Computed values

compound, space group, case, theory, remark, result
IrNi2CuAl4, Pmm2, "neutral Ni vacancy (site 2 of 4), 32-atom cell, from the pure elements", PET-OMat-S (machine-learned potential), -, formation energy 1.03 eV
Ra2MgF6, I4/mmm, "(100) surface, 4.1 Å film", hybrid DFT (HSE06), -, E_surf 0.35 J/m2
Mo3Ta13, Amm2, "neutral tantalum monovacancy (V_Ta) (site 5 of 7), 32-atom cell", r²SCAN+SOC, -, DOS within ~0.4 eV of E_F 1.068 states/eV per atom
Ga3In5Te8, I4/mmm, -, DFT (LDA), -, DOS within ~0.4 eV of E_F 0.416 states/eV per atom
Ru2Si, C2/m, "(001) surface, 16.2 Å film", DFT (PBEsol), -, E_surf 2.82 J/m2
Co5Ge3, P63/mcm, "(10-11) facet, 3.7 Å film", DFT (PBEsol), -, DOS within ~0.2 eV of E_F 1.195 states/eV per atom; spin polarization ratio near the Fermi energy -54.64 %; max. atomic spin moment m_s 1.660 Bohr magnetons
Au2Nb3, I4/mmm, "gold-site calcium (Ca_Au), 1 in 10", DFT (r2SCAN), -, lattice constant a 3.403 Å; c lattice constant 15.60 Å; average bond length at the dopant site (14 nearest neighbors) 3.121 Å; volumetric strain based on volume per atom 2.076 %
Cr2Mg2O7, -, "film with its surfaces parallel to the (110) planes, about 15 Å thick (on the ordered crystal's own axes)", DFT (PBEsol), -, E_vac − E_VBM 4.92 eV
NiPPd, P4/nmm, "(100) facet, 10.7 Å film", DFT (r2SCAN), -, E_surf 0.89 J/m2
AsCoFeLaN, Cmc21, -, optPBE-vdW, -, net magnetization 0.15 μB/atom
InMgRh4Zn2, P4/mmm, "magnesium-site aluminum (Al_Mg), 1 in 4", r²SCAN+SOC, -, ΔE_sub -1.63 eV
La2Rh3Zn, R-3m, "neutral H interstitial, 24-atom cell, from the pure elements", hybrid DFT (HSE06), doubtful: it includes the strain energy of another functional's geometry, formation energy -0.29 eV
BaGa3Mn, P4/mmm, -, DFT (PBEsol), -, max. atomic spin moment m_s 0.862 Bohr magnetons
Y2SiSe, I41/amd, "(001) surface, 8.6 Å film", hybrid DFT (HSE06), -, theoretical VBM–CBM gap 0.00 eV
CdMgS2, P-4m2, "magnesium-site gold (Au_Mg), 1 in 8", vdW-DF2, -, theoretical width of the largest electronic gap close to E_F 1.259 eV; theoretical electronic gap between occupied and empty levels 0.045 eV
zircon-type yttrium vanadate, -, "vanadium-site ruthenium (Ru_V), 1 in 6", DFT (PBEsol), -, total spin moment m_s of the cell 1 Bohr magnetons; max. atomic spin moment m_s 0.603 Bohr magnetons